BaSr3O3 (space group R3m) was studied in WC (remark: doubtful: it includes the strain energy of another functional's geometry), where its energy relative to the composition-weighted average of Ba4O3 and Sr4O3 in their P-43m forms equals 6.516 meV per atom.